Simulation summary

formula  space group  system  method  result
Sb8 Te9  R-3m, no. 166  -1% uniaxial strain along [11-20]  PBE+D3(BJ)  strain energy 0.489 meV per atom; σ (uniaxial, tension positive) -0.502 GPa
VCo2NiSi2  Pmc21  +2.4% biaxial strain in the (001) plane  SevenNet-0 (machine-learned potential)  strain energy 6.292 meV per atom; ⟨σ∥⟩ (tension positive) 3.230 GPa
C2 Ge8 Si1 Sn1  Cm, no. 8  +1.6% biaxial strain in the (010) plane, other dimensions held  PET-MAD-S 1.6 (machine-learned potential)  strain energy 6.265 meV per atom; ⟨σ∥⟩ (tension positive) 3.060 GPa
IGZO (InGaZnO4)  R3m, no. 160  +2.4% biaxial strain in the (0001) plane  PBEsol  strain energy 9.929 meV per atom; ⟨σ∥⟩ (tension positive) 5.619 GPa